Calculated properties

Sr₃GeO₅ (space group P4/ncc)
functional: r²SCAN+rVV10
elongation of the equilibrium shape: 1
flatness of the equilibrium shape: 1.04
share of the equilibrium shape on its main form of face: 37 %
mean surface energy of the equilibrium shape: 1.14 J/m²
formation energy of a 5 nm particle: -2.718 eV per atom
sphericity of the equilibrium shape: 0.95